Calculated properties

[RPBE] O diffusion along the coincidence interface of Rh(111) with TiN(001), matched at 16:11 surface cells, rotated by 4.3°, TiN strained by 2.4% and -0.8% (remark: the same calculation in r2SCAN missed its lab check; an idealized interface): E(substitutional O) − E(most stable O state there) = 0.00 eV, relative energy of interstitial O, referenced to the most stable O state there = 0.10 eV
[r2SCAN meta-GGA] O diffusion along the (11-23)[1-100] symmetric tilt grain boundary in hcp Ru (remark: this method missed its lab check): E(substitutional O) − E(most stable O state there) = 0.19 eV, relative energy of interstitial O, referenced to the most stable O state there = 0.00 eV